{"compound": "calcium aluminum oxide (CaAlO2)", "space_group": "Imma, No. 74", "method": "DFT (r2SCAN)", "formation energy [eV/atom]": -2.76}
{"compound": "BiCo2GaO5", "space_group": "P1", "method": "r²SCAN+U+rVV10", "formation energy [eV/atom]": -1.46}